K2BiSbTe4 in C2/m was studied in PBEsol, where its average volume per atom equals 35.3 A^3/atom.